Calculated properties

formula  system  method  remark  ground-state QTAIM charge of C [e]  Bader charge of C with the core hole (hole charge included) [e]  adsorbate Bader electron gain in the core-hole state (overstates charge transfer)
hydroxylated monoclinic HfO2(-111) surface (2.3 terminal OH/nm², 2.3 bridging OH/nm²)  C atom (in C10H24N3W; bonded to N and 3 C; C-N 1.44 Å, C-C 1.53 to 1.54 Å) of the adsorbed product of the step O-H* + W(NtBu)2(NMe2)2 → O-W(NtBu)2(NMe2)* + HNMe2, adsorption density 0.76 nm⁻²  r²SCAN on r²SCAN+rVV10 geometries  the product may have lower forms  0.47  -0.66  0.20